First-principles data

C [Fd-3m], S on C's site, charge +1, 1 unpaired electron by PBEsol (remark: from a small supercell, whose images affect the defect strongly) -> S–C interatomic distance (3 closest C neighbours) 1.68 Å, 4th shortest S–C interatomic distance 1.81 Å